First-principles data

compound  space group  system  measured  method  remark  net magnetization [μB/atom]
VSe2  -  sheet, on the lattice of NbSe2  -  GGA-PBEsol  -  0.3
CuF2  Pbca  -0.5% uniaxial strain along [100]  -  LDA+U  -  0.0
orthorhombic CoFe  Cmmm, orthorhombic  +3% axial strain in the [100] direction  unstrained CoFe (ordered CsCl type, Pm-3m): saturation moment per atom 2.5 μB (298 K, atomically ordered, approximate value)  GGA-PBE  -  2.2
A-gadolinium(III) oxide  -  under biaxial strain of +1% in the (0001) plane  -  r²SCAN  -  2.8
tetragonal Cs₂MgNiF₆  P4/mmm, tetragonal  -  -  PBE+U  -  0.0
tetragonal Fe₂PtPd  P4/mmm, tetragonal  under biaxial strain of -3% in the (100) plane  -  optB86b-vdW  -  1.6
hexagonal RuBC  P6̄m2, hexagonal  -  -  GGA-PBEsol  not the ground state  0.2
tetragonal SrFeO₂  P4/mmm, tetragonal  +2.4% equibiaxial strain in (001), other strain components zero  -  GGA-PBE  -  0.8